Computed values

At the DFT (LDA) level, ordered Al₀.₅Ga₀.₅P₀.₇₅As₀.₂₅ in No. 6 (uniaxially strained by +1.6% along [100], zero transverse strain) shows a me* of 0.25 m_e.
At the DFT-PBE level, RbLaTi2O6 in P4/mmm (remark: doubtful) shows a me* of 0.65 m_e.
At the DFT-PBE level, sphalerite (ZnS) (uniaxially strained by +1.6% along [001], zero transverse strain) shows a me* of 0.17 m_e. When unstrained ZnS (cubic, F-43m) is measured, the electron mass is 0.34 m_e.
According to DFT-PBE, CTi₃O₈ in No. 156 has a me* of 1.31 m_e.
According to PBE+D3(BJ), calcite LuBO3 in R-3c (-1% biaxial strain in the (0001) plane) has a me* of 0.48 m_e.
At the DFT (LDA) level, ordered Mg₁.₅Cd₁.₅P₂ in No. 111 (remark: doubtful: the gap is so narrow that the bands may be inverted) shows a me* of 0.06 m_e.
According to RPBE, ordered Ca₀.₅Sr₀.₅SnO₃ in No. 123 (at p = 12 GPa) has a me* of 0.25 m_e.
According to DFT-PBE, ordered Mg₀.₅Cd₀.₅S₀.₂₅Se₀.₂₅Te₀.₅ in No. 25 (-0.5% (001) biaxial strain) has a me* of 0.14 m_e.
According to DFT-r2SCAN, Ge2SiN4 in Pm has a me* of 0.33 m_e.
According to r2SCAN+D3(BJ), AlB₅N₆ in No. 189 (+3% strain applied along the [1-100] axis) (remark: doubtful) has a me* of 0.72 m_e.
At the LDA+U level, VBr2 in P-3m1 (remark: not the ground state) shows a me* of 1.15 m_e.
At the DFT-PBE level, Cs₂HfWCl₆ in No. 164 shows a me* of 0.12 m_e.
According to DFT-PBE, InAg7O4 in R-3m has a me* of 0.29 m_e.
At the DFT (LDA) level, Rb₅AgTe₃ in No. 189 (at p = 2 GPa) shows a me* of 0.20 m_e.
According to DFT-PBEsol, tetragonal γ-LiAlO₂ (+1% biaxial strain in (001), no Poisson relaxation) has a me* of 0.47 m_e.
At the rev-vdW-DF2 level, PtP₂SnSe₆ in No. 5 shows a me* of 0.54 m_e.
According to DFT-r2SCAN, Cs₆OCl₄ in No. 167 (-1% strain applied along the [0001] axis) has a me* of 0.42 m_e.
According to GFN1-xTB (tight binding), SnSi₅Ge₆ in No. 8 (+1% strain applied along the [010] axis) (remark: doubtful: the gap is so narrow that the bands may be inverted) has a me* of 0.32 m_e.
According to DFT-PBEsol, Nb2O5 in P2/m (-2% uniaxial strain along [010]) has a me* of 0.92 m_e. Experiment gives Nb2O5 (α) an electron mass of 4 m_e (oxygen-deficient, n-type, Seebeck effect).
At the DFT-PBEsol level, Ta₂S₅ in No. 55 shows a me* of 0.41 m_e.
At the DFT-PBEsol level, KLi₄NbO₅ in No. 2 (-1.5% (001) biaxial strain) (remark: doubtful) shows a me* of 3.14 m_e.
According to DFT-r2SCAN, TiSi₂O₆ in No. 5 (remark: doubtful) has a me* of 6.53 m_e.
At the DFT-PBE level, an isolated sheet of ordered MoS₁.₅Se₀.₅ (+0.75% uniaxial strain along the shortest lattice vector) shows a me* of 0.48 m_e.
According to DFT-PBEsol, MgLaScO₄ in No. 107 has a me* of 0.63 m_e.
At the DFT-PBE level, GeO2 in Cc (+1.5% biaxial strain in the (001) plane) shows a me* of 0.50 m_e.
At the DFT (LDA) level, Cd5ZnS5Se in P2 (+3% uniaxial strain along [001], other dimensions held) shows a me* of 0.09 m_e.
At the revTPSS level, ordered BeTe₀.₇₅Se₀.₂₅ in No. 215 shows a me* of 0.36 m_e.
At the PBEsol+D3 level, H₁₂CuSnN₂O₆ in No. 2 (remark: doubtful) shows a me* of 3.29 m_e.
At the DFT-PBEsol level, Na₅LiS₆ in No. 38 (+2.4% (010) biaxial strain) shows a me* of 0.36 m_e.
According to DFT-r2SCAN, orthorhombic ZnSiN₂ (+1% biaxial strain in (001), no Poisson relaxation) has a me* of 0.33 m_e.
According to DFT-PBEsol, CdZn4Se5 in I-4m2 (-3% biaxial strain in the (100) plane, other dimensions held) has a me* of 0.09 m_e.
According to DFT-PBE, Cs₄WTeO₆ in No. 143 (shear strain of +4.5% between the [1-100] and [11-20] directions) (remark: doubtful) has a me* of 3.28 m_e.